Simulation summary

| compound | system | method | remark | log10 k_fwd (s⁻¹) at 200 °C | log10 k_fwd (s⁻¹) at 300 °C | log10 k_fwd (s⁻¹) at 400 °C | log10 of the reverse rate constant in s⁻¹ at 300 °C, per site at unit coverages |
|---|---|---|---|---|---|---|---|
| decomposition of adsorbed Al(N(CH3)2)Cl to surface-bound Al(N(CH3)2) and an adsorbed chlorine atom on the Al/Sc-terminated (111) surface of Al3Sc | - | harmonic transition-state theory on RPBE//rev-vdW-DF2 | - | 11.2 | 11.7 | 12.0 | 10.9 |
| reaction chain-C6* → CCCCC* + C* on Si-terminated PtSi(011) (axes b < a < c) | chain-C6: a chain of bare carbon atoms | harmonic transition-state theory on rev-vdW-DF2 | this method missed its lab check on barriers | -14.8 | -10.1 | -6.8 | 4.8 |